According to LAK ΔSCF on r2SCAN geometries, an In atom (neighbours O at 2.04, 2.05, 2.05 and 2.16 Å; nearest metal Zn at 3.21 Å; 2.32 Å from the defect) at an O vacancy (charge +2; the missing O was bonded to 3 In and 1 Ga; nearest metals Ga at 2.1 Å, In at 2.3 Å, In at 2.6 Å, In at 2.6 Å and Ga at 3.3 Å) in a-InGaZnO4 (low density, 5.53 g/cc) (remark: not checked against measurements; a learned potential made the glass; includes a lasting rearrangement of the glass; without the cell's charged background, about 0.2 eV higher per unit of positive charge) has an In 3d BE shift vs. mean In BE of the defect-free film of 0.60 eV.